Computed values

- cubic SrF2 (Fm-3m), +1.5% biaxial strain in the (110) plane: DFT (r2SCAN) electron band mass 0.52 mₑ
- delafossite CuAlO2 (R-3m), -1% biaxial strain in the (0001) plane: DFT (PBEsol) (remark: doubtful) phonon thermal conductivity along the c-axis at 300 K 78.52 W/m·K [measured: unstrained CuAlO2 (delafossite, R-3m): thermal conductivity 3.5 W/(m K) (298 K, bulk material)]
- Co3OsAl4 (Im-3m): DFT (PBEsol) longitudinal wave velocity of the polycrystalline aggregate 6.829 km/s, transverse acoustic velocity v_T in polycrystalline form 4.010 km/s, Debye temperature (elastic) 579.0 K
- PbCN₂ (R3̄m, #166): PBE0@PBE calculated band-gap energy 2.40 eV
- Ba₃PbSe₄ (Pm3̄m, #221): DFT (PBEsol) E_form -1.67 eV atom⁻¹
- ordered Ta₀.₅Nb₀.₅C (P4/mmm, #123), 1 + 1 superlattice: DFT (PBEsol) density of electronic states g(E) within roughly 0.4 eV on either side of the Fermi level 0.333 states/eV per atom, G_Hill 209.2 GPa, VRH Young's modulus 519.0 GPa, isotropically averaged Drude plasma energy 7.780 eV, unscreened plasma energy in the basal plane 7.748 eV, intraband plasma energy for polarisation parallel to the c axis 7.845 eV
- NaP₃ (R3̄m, #166): DFT (PBEsol) G_Hill 1.69 GPa, VRH Young's modulus 4.87 GPa, elastic constant C11 16.30 GPa, elastic constant C12 13.27 GPa, elastic constant C13 10.38 GPa
- δ-Al₃Ni₂ (P3̄m1, #164), at 2 GPa: DFT (r2SCAN) volume per atom 13.3 A^3/atom
- rock-salt TaC, -0.5% biaxial strain in the (001) plane: SevenNet-l3i5 (machine-learned potential) frequency of the lowest Γ-point optical mode (negative values denote imaginary frequencies) 485.1 1/cm
- rock-salt CaSe (Fm3̄m, #225), at 2 GPa: PBEsol+D3 hole conductivity effective mass (directional harmonic mean) 0.357 mₑ
- ZrPtGe (F4̄3m, #216): DFT (PBEsol) calculated band-gap energy 1.25 eV
- ZnO, +2.25% biaxial strain in the (0001) plane, other dimensions held: DFT (PBEsol) mean nearest-neighbour (NN) spacing 2.001 Å, shortest Zn–neighbor distance in the first coordination shell 2.001 Å, longest Zn–X distance (X = first-shell neighbor) 2.004 Å